Calculated properties

## clean Ru(0001) surface, (cyclopentadienyl)tris(dimethylamido)hafnium adsorbed on a full inhibitor layer of butyl(dimethylamino)dimethylsilane (bound by SiMe2(nBu)(NMe2) → SiC8H20N* + ½ H2; 1.9 per nm²), less one molecule per cell,, 1.57 nm² cell
r2SCAN+rVV10 results
remark: not checked against measurements
adsorption energy for molecular (undissociated) adsorption, negative if favorable: -1.96 eV